Computed values

[PBEsol on r2SCAN+rVV10 geometries] a shorted capacitor of polar (Pca21) Hf0.5Zr0.5O2 (001) between W(110) electrodes, 8 cation planes thick, ordered alloy, bcc W strained to fit the film, abrupt single-domain model, polarization counted from cubic fluorite, with Nb in place of all the outermost cations and 1/2 O added for each outermost cation at its top interface, at the bottom electrode (remark: the same calculation in r2SCAN+rVV10 missed its lab check; includes any change in the interface's bonding): change in the electron barrier on polarization switching (pointing away from the electrode minus toward it) = -0.32 eV
[PBEsol on r2SCAN+rVV10 geometries] capacitor at V = 0 (film: wurtzite AlN (0001), both electrodes: TiC (111) with C termination), 8 cation planes thick, rock-salt TiC strained to fit the film, abrupt single-domain model (remark: the same calculation in r2SCAN+rVV10 missed its lab check; includes any change in the interface's bonding): change in the electron barrier on polarization switching (pointing away from the electrode minus toward it) = -2.42 eV
[spin-polarized r2SCAN+rVV10 on geometries relaxed without spin] shorted MIM capacitor with a wurtzite Al0.67Sc0.33N(0001) dielectric and Pt(111) electrodes, 8 cation planes thick, ordered alloy with zigzag chains of the rarer cation, fcc Pt strained to fit the film, single domain, with 1 N added for each outermost cation at its top interface, at the top electrode (remark: the same calculation in r2SCAN+rVV10 missed its lab check; an interface reacted; includes any change in the interface's bonding): change in the electron barrier on polarization switching (pointing away from the electrode minus toward it) = 0.49 eV
[r2SCAN+rVV10] MFM capacitor at V = 0 (film: Pca21 Hf0.5Zr0.5O2 (001), both electrodes: Mo (110)), 8 cation planes thick, ordered alloy, bcc Mo strained to fit the film, abrupt single-domain model, polarization counted from cubic fluorite, with Al in place of all the outermost cations and 1/2 O removed for each outermost cation at its top interface, at the bottom electrode (remark: this method missed its lab check; includes any change in the interface's bonding): change in the electron barrier on polarization switching (pointing away from the electrode minus toward it) = 0.08 eV, change in the electron barrier on polarization switching (pointing away from the electrode minus toward it, scaled to a thick film) = 0.10 eV, effective screening length = 0.008 Å
[r2SCAN+rVV10] a shorted capacitor of tetragonal (P4mm) BaTiO3 (001) between Ir-ended IrAl(001) electrodes, 17 cation planes thick, ending in TiO2, CsCl-type IrAl strained to fit the film, abrupt single-domain model (remark: this method missed its lab check; the electrode is strained by up to 6.2%; carriers spilled into the film in r2SCAN+rVV10, so barriers and fields reflect a pinned band edge, not the interface; includes any change in the interface's bonding): change in the electron barrier on polarization switching (pointing away from the electrode minus toward it) = 0.53 eV, change in the electron barrier on polarization switching (pointing away from the electrode minus toward it, scaled to a thick film) = 0.69 eV, effective screening length = 0.089 Å
[r2SCAN+rVV10] a shorted capacitor of wurtzite Al0.67Sc0.33N (0001) on Pt(111) and under Al(111), 8 cation planes thick, ordered alloy with zigzag chains of the rarer cation, fcc Pt and fcc Al strained to fit the film, abrupt single-domain model, at the bottom electrode (remark: this method missed its lab check; an electrode reconstructed; includes any change in the interface's bonding): change in the electron barrier on polarization switching (pointing away from the electrode minus toward it) = -0.53 eV, change in the electron barrier on polarization switching (pointing away from the electrode minus toward it, scaled to a thick film) = -0.52 eV, effective screening length = -0.022 Å
[TASK on r2SCAN+rVV10 geometries] a shorted capacitor of tetragonal (P4mm) PbTiO3 (001) between Pt(001) electrodes, 17 cation planes thick, ending in PbO, fcc Pt strained to fit the film, abrupt single-domain model (remark: the same calculation in r2SCAN+rVV10 missed its lab check; includes any change in the interface's bonding): change in the electron barrier on polarization switching (pointing away from the electrode minus toward it) = 0.51 eV
[PBEsol on r2SCAN+rVV10 geometries] shorted MIM capacitor with a wurtzite Al0.67Sc0.33N(0001) dielectric and Mo(110) electrodes, 8 cation planes thick, ordered alloy with zigzag chains of the rarer cation, bcc Mo strained to fit the film, abrupt single-domain model, with 2/3 N added for each outermost cation at its top interface, at the bottom electrode (remark: the same calculation in r2SCAN+rVV10 missed its lab check; an electrode reconstructed; includes any change in the interface's bonding): change in the electron barrier on polarization switching (pointing away from the electrode minus toward it) = -0.27 eV
[RPBE on r2SCAN+rVV10 geometries] short-circuited thin-film capacitor of (001)-oriented P4mm PbZr0.5Ti0.5O3 contacted by the RuO2 planes of two SrRuO3(001) electrodes, 17 cation planes thick, ending in PbO, ordered alloy, cubic perovskite SrRuO3 strained to fit the film, abrupt single-domain model (remark: the same calculation in r2SCAN+rVV10 missed its lab check; sensitive to spin; includes any change in the interface's bonding): change in the electron barrier on polarization switching (pointing away from the electrode minus toward it) = 1.09 eV
[PBEsol with a finer k-mesh on r2SCAN+rVV10 geometries] IrAl(001)/PbTiO3(001)/IrAl(001) capacitor (P4mm film, Ir-terminated electrodes) under short-circuit boundary conditions, 17 cation planes thick, ending in PbO, CsCl-type IrAl strained to fit the film, abrupt single-domain model (remark: the same calculation in r2SCAN+rVV10 missed its lab check; the electrode is strained by up to 8.3%; sensitive to the k-mesh; includes any change in the interface's bonding): change in the electron barrier on polarization switching (pointing away from the electrode minus toward it) = -0.04 eV
[TASK on r2SCAN+rVV10 geometries] a shorted capacitor of wurtzite AlN (0001) between SrO-ended SrNbO3(001) electrodes, 8 cation planes thick, cubic perovskite SrNbO3 strained to fit the film, abrupt single-domain model (remark: the same calculation in r2SCAN+rVV10 missed its lab check; the electrode is strained by up to 5.7%; an electrode reconstructed; sensitive to spin; includes any change in the interface's bonding): change in the electron barrier on polarization switching (pointing away from the electrode minus toward it) = 3.47 eV
[r2SCAN+rVV10] short-circuited thin-film capacitor of (001)-oriented P4mm KNbO3 contacted by the VO2 planes of two SrVO3(001) electrodes, 17 cation planes thick, ending in KO, cubic perovskite SrVO3 strained to fit the film, abrupt single-domain model (remark: this method missed its lab check; sensitive to the k-mesh; sensitive to spin; carriers spilled into the film in r2SCAN+rVV10, so barriers and fields reflect a pinned band edge, not the interface; includes any change in the interface's bonding): change in the electron barrier on polarization switching (pointing away from the electrode minus toward it) = 0.22 eV, change in the electron barrier on polarization switching (pointing away from the electrode minus toward it, scaled to a thick film) = 0.24 eV, effective screening length = 0.028 Å